Calculated properties

Calculations on Al₂CO in R-3m with r2SCAN yield a bulk modulus K of 204 GPa.
Calculations on the (12-2) surface of VCrSi4 in P2 with r2SCAN yield a surface formation energy of 1.9 J/m².